First-principles data

Pt3Au/a-SiO2 stack by r²SCAN (remark: a learned potential made the glass) => Φm,eff 5.11 eV, vacuum work function of the electrode cleaved from the insulator 5.41 eV, work of separation with slabs frozen at the interface geometry 0.333 J/m²
AgPb on amorphous Al2O3 by r²SCAN (remark: a learned potential made the glass; this method failed a lab check: effective work function on HfO₂) => Φm,eff 4.04 eV
Sc/a-SiO2 stack by r²SCAN (remark: a learned potential made the glass) => Φm,eff 3.30 eV, vacuum work function of the electrode cleaved from the insulator 3.11 eV, work of separation with slabs frozen at the interface geometry 3.84 J/m²
TaZr on amorphous Al2O3 by r²SCAN (remark: a learned potential made the glass; this method failed a lab check: effective work function on HfO₂) => Φm,eff 3.70 eV
Mg3Sn/a-HfSiO4 stack by r²SCAN (remark: a learned potential made the glass; this method failed a lab check: effective work function on HfO₂) => Φm,eff 3.63 eV
Ti3Cu/a-HfO2 stack by r²SCAN (remark: a learned potential made the glass; this method failed a lab check: effective work function on HfO₂) => Φm,eff 3.54 eV
Sb3V/a-SiO2 stack by r²SCAN (remark: a learned potential made the glass) => Φm,eff 4.39 eV, vacuum work function of the electrode cleaved from the insulator 4.44 eV, work of separation with slabs frozen at the interface geometry 0.026 J/m²
Pb3Cr/a-Al2O3 stack by r²SCAN (remark: a learned potential made the glass; this method failed a lab check: effective work function on HfO₂) => Φm,eff 4.12 eV
MnTi on amorphous HfO2 by r²SCAN (remark: a learned potential made the glass; this method failed a lab check: effective work function on HfO₂) => Φm,eff 3.57 eV
Ti3Tc/a-HfSiO4 stack by r²SCAN (remark: a learned potential made the glass; this method failed a lab check: effective work function on HfO₂) => Φm,eff 3.99 eV
PdY/a-HfO2 stack by r²SCAN (remark: a learned potential made the glass; this method failed a lab check: effective work function on HfO₂) => Φm,eff 3.41 eV
CaSc on amorphous Al2O3 by r²SCAN (remark: a learned potential made the glass; this method failed a lab check: effective work function on HfO₂) => Φm,eff 3.23 eV
In3Ti/a-SiO2 stack by r²SCAN (remark: a learned potential made the glass) => Φm,eff 4.13 eV, vacuum work function of the electrode cleaved from the insulator 4.15 eV, work of separation with slabs frozen at the interface geometry 0.173 J/m²
OsTi/a-ZrO2 stack by r²SCAN (remark: a learned potential made the glass; this method failed a lab check: effective work function on HfO₂) => Φm,eff 3.92 eV
Y/a-Al2O3 stack by r²SCAN (remark: a learned potential made the glass; this method failed a lab check: effective work function on HfO₂) => Φm,eff 3.47 eV
Rh3Au on amorphous SiO2 by r²SCAN (remark: a learned potential made the glass) => Φm,eff 4.77 eV, vacuum work function of the electrode cleaved from the insulator 5.03 eV, work of separation with slabs frozen at the interface geometry 0.195 J/m²
Hf3Ta/a-ZrO2 stack by r²SCAN (remark: a learned potential made the glass; this method failed a lab check: effective work function on HfO₂) => Φm,eff 3.68 eV
Sc/a-HfSiO4 stack by r²SCAN (remark: a learned potential made the glass; this method failed a lab check: effective work function on HfO₂) => Φm,eff 3.59 eV
Lu3Re/a-HfO2 stack by r²SCAN (remark: a learned potential made the glass; this method failed a lab check: effective work function on HfO₂) => Φm,eff 3.27 eV
Ti3Mo/a-Al2O3 stack by r²SCAN (remark: a learned potential made the glass; this method failed a lab check: effective work function on HfO₂) => Φm,eff 3.84 eV
Al3Pt/a-SiO2 stack by r²SCAN (remark: a learned potential made the glass) => Φm,eff 4.10 eV, vacuum work function of the electrode cleaved from the insulator 4.26 eV, work of separation with slabs frozen at the interface geometry 0.870 J/m²
Zr3Si/a-HfO2 stack by r²SCAN (remark: a learned potential made the glass; this method failed a lab check: effective work function on HfO₂) => Φm,eff 3.58 eV
CaIr on amorphous SiO2 by r²SCAN (remark: a learned potential made the glass) => Φm,eff 3.04 eV, vacuum work function of the electrode cleaved from the insulator 2.63 eV, work of separation with slabs frozen at the interface geometry 2.03 J/m²
Ta3Re/a-ZrO2 stack by r²SCAN (remark: a learned potential made the glass; this method failed a lab check: effective work function on HfO₂) => Φm,eff 3.97 eV